DFT results

[r2SCAN] monoclinic TlFe5O8 (space group #12): maximum atom-resolved spin moment = 3.940 μB
[PBE] hexagonal MnSe (space group #194): maximum atom-resolved spin moment = 3.779 μB
[PBE] LiNbO3-type MnSnO3, at 2.5 GPa: maximum atom-resolved spin moment = 4.802 μB
[HSE06] rhombohedral Mn2S3 (space group #167): maximum atom-resolved spin moment = 3.486 μB
[HSEsol] tetragonal La2RuScO6 (space group #123) (remark: doubtful): maximum atom-resolved spin moment = 0.620 μB
[PBEsol] MnZnS2 (space group Cm), -0.75% biaxial strain in the (001) plane: maximum atom-resolved spin moment = 3.973 μB, strain energy = 0.777 meV per atom, average of the two in-plane principal stresses (tension taken as positive) = -0.795 GPa
[PBE0] tetragonal Ag2GaVTe4 (space group #82): maximum atom-resolved spin moment = 2.004 μB
[PBE+U] hexagonal Sr3Co2MoO9 (space group #194): maximum atom-resolved spin moment = 0.000 μB
[PBE] V2RhCo3 (space group P63/mmc): maximum atom-resolved spin moment = 0.770 μB
[MS2] A-type Gd2O3: maximum atom-resolved spin moment = 6.822 μB
[r2SCAN] monoclinic MgCo2V2O8 (space group #12): maximum atom-resolved spin moment = 2.670 μB
[r2SCAN] orthorhombic Sr3CoSb2O9 (space group #71): maximum atom-resolved spin moment = 2.630 μB